DFT results

PBEsol on HSE06 geometries run on α-Al2O3 (R-3c), C on Al's site, charge +2, spin 1/2, about C1 symmetry, nucleus: Al with 6 O at 1.83 to 1.97 Å, 1.86 Å from the atom with the most spin finished: ²⁷Al CQ = -2.47 MHz, atomic spin population (Voronoi partitioning) = -0.004 electrons
HSE06 run on wurtzite AlN, Ge-for-N substitution, charge +1, spin 1, about Cs symmetry, nucleus: Al with 4 N at 1.86 to 2.28 Å and 1 Ge at 2.42 Å, 2.42 Å from the atom with the most spin finished: ²⁷Al CQ = 15.7 MHz, nuclear quadrupole coupling asymmetry η = 0.10, atomic spin population (Voronoi partitioning) = 0.109 electrons, Ns↑ − Ns↓ in the atom's PAW sphere = -0.001 electrons, p-projected spin magnetization within the atom's PAW sphere = 0.025 electrons, d contribution to the site's PAW-sphere spin magnetisation = 0.020 electrons